Formula; System; Method; Remark; Site spin magnetisation (Voronoi-cell integration) [electrons]
silicon (Si); defect pair of oxygen in an interstitial position and nitrogen in an interstitial position, charge 0, spin 1/2, about Cs symmetry, nucleus: Si with 1 N at 1.72 Å and 2 Si at 2.29 Å, with the most spin; DD-PBE0 on HSE06 geometries; this charge is never the stable one; 0.386